formula; space group; method; unscreened Drude ħω_p [eV]; lowest plasmon energy ħω_pl [eV]; interband absorption edge [eV]; −ε1/ε2 at 633 nm; solar-weighted absorptance of an optically thick sample [%]; visible transmittance T_vis at a film thickness of 10 nm [%]
Heusler Cu2ZrAl; Fm-3m; DFT (r2SCAN); 5.47; 14.85; 0.58; 0.00; 49; 34